1. wurtzite ZnO (space group P6$_{3}$mc), (10-10) surface, 5.7 Å thick film: HSE06@PBE calculated E$_{gap}$ 2.97 eV; vs observed: bulk ZnO (adamantine, P63mc): band gap 3.3 eV (300 K)
2. monoclinic PtHfS$_{4}$ (space group P2/m), 2D slab, 1 ML: HSE06@PBE (remark: doubtful: the cell's symmetry or starting geometry may have kept it from a lower structure) calculated E$_{gap}$ 1.63 eV